Mg4Au3Ge [R-3m, No. 166] was studied in HSE06 hybrid DFT, where its theoretical bandgap equals 0.00 eV. Rb2CaSe2O8 [R-3m] (on the lattice of Rb2PbSe2O8) was studied in DSH, where its theoretical bandgap equals 8.47 eV. Within WC, Ti2Fe3Al [P4/mmm, No. 123] (ε_[001] = +3%, uniaxial) is found to have a theoretical bandgap of 0.00 eV. PbSnTe2 [P4/mmm] (-1.5% biaxial strain in the (001) plane) was studied in N12-SX, where its theoretical bandgap equals 0.29 eV. ordered Mg0.875Zn0.125 [P-6m2, No. 187] (ε_[1-100] = -0.5%, uniaxial) was studied in HSE06 hybrid DFT, where its theoretical bandgap equals 0.00 eV. Within HSE06 hybrid DFT, Sc2Ni2S7 [Fd-3m, No. 227] is found to have a theoretical bandgap of 0.00 eV. Within DFT (PBEsol), RbKMnF6 [F-43m, No. 216] (tetrahedral spin order) is found to have a theoretical bandgap of 2.59 eV. Within vdW-DF-cx+U, Gd3AlO [P-4m2] (at 1.5 GPa) is found to have a theoretical bandgap of 0.00 eV. Within PBEsol+D3, SrHF [P4/nmm] is found to have a theoretical bandgap of 2.70 eV. Ta2MnPd9 [I4/mmm] (+2.4% uniaxial strain along [100], other dimensions held) was studied in r2SCAN meta-GGA (remark: not the ground state), where its theoretical bandgap equals 0.00 eV. Within HSE06 hybrid DFT, Ti3Ag3Ir2 [R-3m, No. 166] is found to have a theoretical bandgap of 0.00 eV. Cu9In2Ge [P4/mmm] (+2% biaxial strain in the (110) plane) was studied in HISS+SOC, where its theoretical bandgap equals 0.00 eV.